Computed values

According to rVV10, a Br substitutional on S in 1T-vanadium(IV) sulfide (space group P-3m1, No. 164) (1 in 18) has a DOS within ~0.4 eV of E_F of 0.649 states/eV per atom, a near-E_F spin polarization of 10.77 %, a total magnetization of the cell of 2.507 Bohr magnetons and a largest atomic spin magnetic moment of 0.553 Bohr magnetons.
According to r²SCAN+SOC, orthorhombic Pd4Pt2B (space group Fddd, No. 70) has a DOS within ~0.4 eV of E_F of 0.873 states/eV per atom.